FeMoF6 in P4_122; r2SCAN+U; compression modulus 49 GPa
Si5O(PO4)6 in R-3; r2SCAN; compression modulus 88 GPa
FeNbTe in F-43m; r2SCAN+rVV10; compression modulus 165 GPa
FeRh3Al4 in Im-3m; r2SCAN; compression modulus 197 GPa
Fe2AsP in P21/m; PBEsol; compression modulus 202 GPa
Ir2CoSb in I4/mmm; r2SCAN; compression modulus 235 GPa
ErY3Cu4Ge4 in P-3m1; r2SCAN+rVV10; compression modulus 99 GPa
NaMo2O4 in C2/c; r2SCAN+U; compression modulus 116 GPa
Ti2ReO6 in P42/mnm; r2SCAN; compression modulus 253 GPa
La12Ni6Au in Im-3; r2SCAN; compression modulus 42 GPa
Ca2SCl2 in R-3m; r2SCAN+rVV10; compression modulus 25 GPa
Mn2GaGe in I4/mmm; r2SCAN; compression modulus 79 GPa